DFT results

Calculations on an O atom (bonded to 2 In and 2 Zn; 3.08 Å from the defect) at an O vacancy (charge 0; the missing O was bonded to 2 In and 1 Ga; nearest metals In at 1.7 Å, In at 1.8 Å, Ga at 2.2 Å, Ga at 2.9 Å and In at 3.4 Å) in low-density non-crystalline InGaZnO4 (mass density 5.24 g/cm³) with HSE06 on r2SCAN geometries (remark: such values missed their lab check; a learned potential made the glass) yield a ¹⁷O C_Q of 3.03 MHz.